Calculated properties

Mn2Fe2Co10NiPd (I4/mmm, no. 139), +2% biaxial strain in the (001) plane; PBEsol; net moment 1.36 μB per atom